Simulation summary

C₃Ge₄Sn₇ (space group R3m) by vdW-DF-C09 → electronic DOS in a window of about ±0.4 eV centered on the Fermi energy 0.132 states/eV per atom
spinel Cr₂FeO₄, -1% biaxial strain parallel to (001) by PBEsol (remark: doubtful) → electronic DOS in a window of about ±0.4 eV centered on the Fermi energy 0.452 states/eV per atom, spin polarization P close to the Fermi level 84.25 %
Zr2S3Se (space group P-6m2) by rev-vdW-DF2 (remark: doubtful) → electronic DOS in a window of about ±0.4 eV centered on the Fermi energy 0.261 states/eV per atom
Al₂Ga₄N₃P₃ (space group Cm), -1.5% biaxial strain parallel to (100) by PBE → electronic DOS in a window of about ±0.4 eV centered on the Fermi energy 0.026 states/eV per atom
As₂B₅GaN₄ (space group Amm2) by LDA → electronic DOS in a window of about ±0.4 eV centered on the Fermi energy 0.077 states/eV per atom
fcc Ni, without spin polarization by PBE (remark: doubtful: the average over energy may be far from the value at the Fermi level itself, and can even change the other way) → electronic DOS in a window of about ±0.4 eV centered on the Fermi energy 2.180 states/eV per atom
GeSi2C3 (space group Cm) by PBEsol → electronic DOS in a window of about ±0.4 eV centered on the Fermi energy 0.186 states/eV per atom
GaMo₄Te₈ (space group F4̄3m) by PBE (remark: doubtful: the average over energy may be far from the value at the Fermi level itself, and can even change the other way) → electronic DOS in a window of about ±0.4 eV centered on the Fermi energy 0.389 states/eV per atom, spin polarization P close to the Fermi level -24.48 %
AlBiGaInSb₄ (space group Ama2) by r²SCAN+rVV10 → electronic DOS in a window of about ±0.4 eV centered on the Fermi energy 0.200 states/eV per atom
CN₂NbTi₂ (space group Amm2), -0.5% biaxial strain parallel to (100) by r2SCAN → electronic DOS in a window of about ±0.4 eV centered on the Fermi energy 0.364 states/eV per atom, elastic strain energy 1.322 meV per atom, average in-plane normal stress (+ tensile, − compressive) -3.768 GPa
Co₂Mo₂Si₃Ti (space group Cmcm), 6 GPa by r²SCAN+rVV10 → electronic DOS in a window of about ±0.4 eV centered on the Fermi energy 0.401 states/eV per atom
AgCuIn (space group Cm) by PBEsol → electronic DOS in a window of about ±0.4 eV centered on the Fermi energy 0.230 states/eV per atom